H-covered Si(001)-2×1, reaction CH3(g) + H* → CH4(g) (abstraction by a radical) at a surface Ge atom next to Si, 2.36 nm² cell; r2SCAN+rVV10 (remark: its k-points omit Γ, so the gap may be too wide); energy of the slab's highest occupied state with respect to vacuum prior to reaction: -5.38 eV; lowest unoccupied eigenvalue of the slab prior to the step (E_vac = 0): -3.39 eV; vacuum-aligned highest occupied eigenvalue of the slab in the final state without any gas-phase product: -5.09 eV